Calculated properties

gaseous LaCl2(NHtBu), name: (tert-butylamido)dichlorolanthanum; ωB97M-V//ωB97X-D3(BJ); ΔE_relax (cation, neutral geometry → rearranged cation geometry) -0.78 eV; ΔE for anion relaxation from the neutral equilibrium structure -0.09 eV
gaseous B(NH2)(NHtBu)2, name: aminobis(tert-butylamino)borane; ωB97M-V//ωB97X-D3(BJ); energy change on structural relaxation of the cation after vertical ionization -0.25 eV
gaseous SbCl2(NEt2), name: dichloro(diethylamido)antimony; ωB97M-V//ωB97X-D3(BJ) (remark: the ion is at best metastable); energy change on structural relaxation of the cation after vertical ionization -0.56 eV